According to DD-RSH-CAM, Ru on Mg's site in MgZn3Se4 (space group P-43m) (an ordered alloy) has a nearest-neighbor Ru-Se distance (charge state +2) of 2.35 Å, a Δr(Ru) from the lattice site, q = +2 of 0.02 Å, a nearest-neighbor Ru-Se distance (charge state +1) of 2.40 Å, a Δr(Ru) from the lattice site, q = +1 of 0.14 Å, a nearest-neighbor Ru-Se distance (charge state 0) of 2.57 Å and a Δr(Ru) from the lattice site, q = 0 of 0.00 Å.